Calculations on Ir2 Ta3 Ti3 (space group R32, rhombohedral) with r²SCAN yield a ΔHf of -0.59 eV per atom.
With r2SCAN+rVV10, we obtain for C12H12HoNaO12 (space group C222_1, orthorhombic) a ΔHf of -0.99 eV per atom.
With r²SCAN, we obtain for Ca9 N2 Sn3 (space group P-3m1, trigonal) a ΔHf of -0.92 eV per atom.
With r2SCAN+rVV10, we obtain for Br10 Co1 La6 (space group P-1, triclinic) a ΔHf of -1.85 eV per atom.
With r²SCAN, we obtain for RbCmW2O8 (space group C2/c, monoclinic) a ΔHf of -2.71 eV per atom.
Calculations on Rb3CePu3S8 (space group R-3m) with r2SCAN+rVV10 yield a ΔHf of -1.97 eV per atom.
Calculations on La4Rh3 (space group I-43d) with r²SCAN yield a ΔHf of -0.74 eV per atom.
Calculations on SrPuO4 (space group C2/m) with r2SCAN+U yield a ΔHf of -2.92 eV per atom.
With r²SCAN, we obtain for Ba2 Ge3 Mg1 Zn4 (space group P-4m2, tetragonal) a ΔHf of -0.39 eV per atom.
With r²SCAN, we obtain for Ba1 Ca1 In4 Rh2 (space group Amm2, orthorhombic) a ΔHf of -0.58 eV per atom.
With r2SCAN+rVV10, we obtain for Cl5 K1 Li1 Sc1 (space group C2/c, monoclinic) a ΔHf of -2.36 eV per atom.
With r2SCAN+U, we obtain for Ni3TiSn2(PO4)6 (space group R3) a ΔHf of -2.21 eV per atom.
With r²SCAN, we obtain for BaCa2Ag2Sn2 (space group R-3m) a ΔHf of -0.60 eV per atom.
With r²SCAN, we obtain for Ga1 Ni14 Ru1 (space group Amm2, orthorhombic) a ΔHf of 0.00 eV per atom.
With r2SCAN+rVV10, we obtain for Ag1 Hg2 In1 Te4 (space group I-42m, tetragonal) a ΔHf of -0.24 eV per atom.
Calculations on Bi1 Ca3 P1 (space group P2/m, monoclinic) with r2SCAN+rVV10 yield a ΔHf of -1.16 eV per atom.